DFT results

compound, symmetry, functional, remark, Pugh ratio (K/G), compressional wave velocity [km/s], transverse speed of sound [km/s], average elastic wave velocity v_m [km/s], characteristic Debye temperature Θ [K], amorphous limit of the lattice thermal conductivity [W/(m·K)]
BaMg12Au6, R-3m, r²SCAN, "metallic, and in good metals electrons carry most of the heat", 2.45, 3.35, 1.72, 1.93, 204, 0.48
F₅HgRb, No. 12, r²SCAN, -, 2.37, 2.56, 1.33, 1.49, 169, 0.42
Pd₃Pt₁₂Zn, No. 123, r²SCAN, "metallic, and in good metals electrons carry most of the heat", 3.67, 4.22, 1.89, 2.13, 257, 0.73
Cr₂O₈PdSr, No. 147, r²SCAN, -, 1.03, 3.27, 2.13, 2.34, 285, 0.70
Ca₂Ge₃InIr₄, No. 115, r²SCAN, "metallic, and in good metals electrons carry most of the heat", 3.25, 4.36, 2.04, 2.29, 257, 0.67
ordered AlSb₀.₅P₀.₅, No. 115, r²SCAN+rVV10, -, 1.78, 5.97, 3.38, 3.76, 386, 0.84
Hf₂Mg₂O₇Sr, No. 139, r²SCAN, -, 1.69, 6.58, 3.79, 4.21, 541, 1.5
ordered Ni₃Sn₀.₇₅Si₀.₂₅, No. 123, r²SCAN, "metallic, and in good metals electrons carry most of the heat", 2.13, 5.83, 3.14, 3.50, 455, 1.3
Bi₂Ca₄Te, No. 122, r²SCAN+rVV10, -, 1.62, 3.65, 2.13, 2.36, 223, 0.44
Ba2ScMoO6, I4/mmm, r²SCAN+U, -, 1.81, 6.69, 3.77, 4.20, 521, 1.4
AuPdZr, No. 107, r²SCAN, "metallic, and in good metals electrons carry most of the heat", 2.70, 4.51, 2.24, 2.52, 287, 0.73
Sn₂Y₃Zn₄, No. 12, r²SCAN, "metallic, and in good metals electrons carry most of the heat", 1.52, 4.59, 2.72, 3.01, 320, 0.71
C₂₄H₂₄CuN₆O₈S₂, No. 2, r²SCAN+rVV10, -, 2.39, 4.85, 2.51, 2.81, 403, 1.3
Bi₂CaS₄, No. 166, r²SCAN+rVV10, -, 1.64, 3.58, 2.08, 2.31, 234, 0.50
MgMnO₃, No. 148, r²SCAN+U, -, 1.76, 8.54, 4.86, 5.40, 755, 2.2
BIn₂Pt₂Rh₄, No. 139, r²SCAN, "metallic, and in good metals electrons carry most of the heat", 2.77, 4.95, 2.44, 2.74, 334, 0.92
HgP₂, No. 33, r²SCAN, -, 1.91, 4.11, 2.28, 2.54, 265, 0.59
CoO₆PbSe₂, No. 33, r²SCAN+U, -, 1.94, 4.04, 2.23, 2.49, 307, 0.81
F₇YZr, No. 4, r²SCAN, -, 1.64, 5.01, 2.91, 3.23, 385, 0.97
V4Mo3Pt, P4/mmm, r²SCAN, "metallic, and in good metals electrons carry most of the heat", 2.60, 6.07, 3.06, 3.43, 422, 1.2
B₃FeW₃, No. 63, r²SCAN, "metallic, and in good metals electrons carry most of the heat", 1.67, 6.43, 3.71, 4.12, 563, 1.6
Al₂O₁₁Te₄, No. 14, r²SCAN, -, 1.53, 4.87, 2.88, 3.19, 391, 1.0
YMg5Pd2, Immm, r²SCAN, "metallic, and in good metals electrons carry most of the heat", 2.64, 4.72, 2.37, 2.65, 286, 0.69
Co5AuS8, F-43m, r²SCAN, "metallic, and in good metals electrons carry most of the heat", 2.40, 5.64, 2.92, 3.27, 389, 1.0